Compound  System  Functional  Remark  avg. ICOHP (Al–Ni back bonds, intact), after modification, surface Al bound to 1 added O [eV]
O/NiAl(110) with 8.7 O atoms nm⁻² adsorbed on the originally clean surface  0.92 nm² cell  r²SCAN+rVV10  a rebuilt layer, which a real surface needn't reach; from a provisional projection  -1.50